Simulation summary

| Crystal | Space group | Functional | Remark | Formation energy referenced to the P-1 phases of Bi6Se4S2Te3 and Sb6Se4S2Te3 [meV/atom] |
|---|---|---|---|---|
| Bi4Sb2Se4S2Te3 | P-1 | B3LYP | doubtful: it includes the strain energy of another functional's geometry | -0.893 |